DFT results

According to ωB97X-D3(BJ), the exchange reaction WH2(O)Cl2(g) + SiH4(g) → WH3(O)Cl(g) + SiH3Cl(g) has a length of the newly formed W–H bond in the first product of 1.69 Å, a W–H Mayer bond order in the first product (new bond) of 0.95, a Hirshfeld stockholder charge on the first product's tungsten atom of 0.56 e, a Si–Cl internuclear separation for the new bond in the second-listed product of 2.05 Å, a MBO(Si–Cl) for the new bond in the second product of 1.13 and a charge on the silicon centre in the second product by Hirshfeld partitioning of 0.34 e.